Calculated properties

## ordered Ga0.25Al0.25In0.5Sb [Cm]
HSE results
calculated band gap Eg: 0.66 eV

## MnNi [P-6m2]
r²SCAN results
remark: not the ground state; doubtful
density of electronic states g(E) within roughly 0.2 eV on either side of the Fermi level: 1.417 states/eV per atom
avg. Fermi velocity vF: 2.833 10⁵ m/s